DFT results

triclinic Ca2 La1 O6 Ru1 (P-1) by r²SCAN -> pressure derivative of the band gap -9.9 meV/GPa, calculated band-gap deformation potential dE_g/d ln V 1.39 eV, calculated volume deformation potential of the minimum direct band gap 1.37 eV, volume scaling exponent of the magnetic moment 0.10, hydrostatic bulk modulus 141 GPa
monoclinic Cl8 Rb1 Tl2 U1 (P2/m) by r2SCAN+rVV10 -> U–Cl nearest-neighbor distance 2.50 angstrom, Tl–Cl nearest-neighbor distance 2.89 angstrom, Rb–Cl nearest-neighbor distance 3.32 angstrom